- rhombohedral La4Ti3O12 [R-3, rhombohedral]: HSE06 lattice constant a 5.545 Å, lattice constant c 26.16 Å, density 6.373 g/cm³, mean distance to the nearest neighbour 2.012 Å, mean distance from Ti to its 6 nearest neighbours 1.968 Å; vs measured: a = 5.551, c = 26.178 Å (12R)